{"formula": "rocksaline MgMoN2", "xc": "DFT (r2SCAN)", "highest infrared-active longitudinal optical mode frequency [cm⁻¹]": 798}